Calculated properties

[DFT-HSE06] Ag2GaBTe3Se (space group #1) (remark: doubtful: it includes the strain energy of another functional's geometry): mixing enthalpy with respect to I-4 Ag2GaBSe4 and I-4 Ag2GaBTe4 = 8.612 meV per atom